{"formula": "AlAsO4", "sg": "F-43m", "xc": "PBEsol", "E_form [eV atom⁻¹]": -1.97, "experiment": "AlAsO4 (P3121): formation enthalpy = -1431.1 kJ/mol, or -2.4721 eV/atom (298.15 K)"}
{"formula": "K2ScBiTe4", "sg": "P2/m", "xc": "PBEsol", "volume per atom [Å^3/atom]": 33.8}